DFT results

tetragonal WSi$_2$ in I4/mmm, #139, migration of the Ag interstitial | r²SCAN (remark: not checked against measurements; may not be converged with the cell's size) | solution energy at the highest saddle (against bulk Ag) 10.03 eV
tetragonal MoSi$_2$ in I4/mmm, #139, migration of the Ni interstitial | PBEsol on r2SCAN geometries (remark: not checked against measurements; may not be converged with the cell's size) | solution energy at the highest saddle (against bulk Ni) 5.26 eV
hexagonal TiB$_2$ in P6/mmm, #191, migration of the Mo interstitial | RPBE on r2SCAN geometries (remark: not checked against measurements; may not be converged with the cell's size) | solution energy at the highest saddle (against bulk Mo) 13.16 eV
hexagonal ZrB$_2$ in P6/mmm, #191, migration of the Cu interstitial | RPBE on r2SCAN geometries (remark: not checked against measurements; may not be converged with the cell's size) | solution energy at the highest saddle (against bulk Cu) 9.08 eV